First-principles data

- β-ZrF4(100), ligand transfer F* + AlCl3 → Cl* + AlFCl2, which hands Cl to a top Zr atom (originally bonded to 6 F), 1.54 nm² cell: transition-state theory on rev-vdW-DF2//r2SCAN+rVV10 (remark: r2SCAN+rVV10 missed its lab check on barriers; a higher saddle may lie on the way; a lower path may exist; the products lie above the transition state) common logarithm of the elementary-step rate constant in s⁻¹ at 150 °C, referenced to the adsorbed state 12.0, common logarithm of the elementary-step rate constant in s⁻¹ at 250 °C, referenced to the adsorbed state 12.1, common logarithm of the elementary-step rate constant in s⁻¹ at 350 °C, referenced to the adsorbed state 12.2
- otherwise clean Si(001)-2×1, reaction F* + H* → HF(g) (recombinative desorption) at the two atoms of one dimer (Si-F and Ge-H), 2.36 nm² cell: transition-state theory on RPBE//r2SCAN+rVV10 (remark: r2SCAN+rVV10 missed its lab check on barriers; the products lie above the transition state) lg(k/s⁻¹) for passage through the transition state at 400 °C -3.0, lg(k/s⁻¹) for passage through the transition state at 600 °C 0.7, lg(k/s⁻¹) for passage through the transition state at 800 °C 3.1, lg(k/s⁻¹) for passage through the transition state at 1000 °C 4.7
- hydroxylated monoclinic HfO2(-111), with 2.3 terminal OH and 2.3 bridging OH per nm², reaction (O)2Hf(NEtMe)2* + H2O → (O)2Hf(NEtMe)(OH)* + HNEtMe (co-reactant's ligand exchange; following O-H* + Hf(NEtMe)4 → O-Hf(NEtMe)3* + HNEtMe and then O-H* + O-Hf(NEtMe)3* → (O)2Hf(NEtMe)2* + HNEtMe; the grafted Hf is bonded to three O of the surface), 1.31 nm² cell: transition-state theory on r2SCAN+rVV10 (remark: this method missed its lab check on barriers; the products lie above the transition state) log k (base 10, s⁻¹) referenced to the adsorbed state, T = 100 °C 3.9, log k (base 10, s⁻¹) referenced to the adsorbed state, T = 200 °C 5.8, log k (base 10, s⁻¹) referenced to the adsorbed state, T = 300 °C 7.1, log k (base 10, s⁻¹) referenced to the adsorbed state, T = 400 °C 8.0
- hydroxylated (110) face of rutile SnO$_{2}$ with 4.7 terminal OH and 4.7 bridging OH per nm², reaction O-H* + O-GaMe2* → (O)2GaMe* + CH4 (later ligand exchange; following O-H* + GaMe3 → O-GaMe2* + CH4; the grafted Ga is bonded to one O and one OH of the surface), 1.29 nm² cell: transition-state theory on RPBE//r2SCAN+rVV10 (remark: r2SCAN+rVV10 missed its lab check on barriers; other bonds change too; sensitive to the slab's thickness) log10[k(100 °C)/s⁻¹] -2.8, log10[k(200 °C)/s⁻¹] 0.3, log10[k(300 °C)/s⁻¹] 2.4, log10[k(400 °C)/s⁻¹] 3.9